Calculated properties

## SnGeO2 in #129, neutral Li interstitial, 32-atom supercell, referenced to the pure elements
rVV10 results
remark: doubtful
E_f: 0.5 eV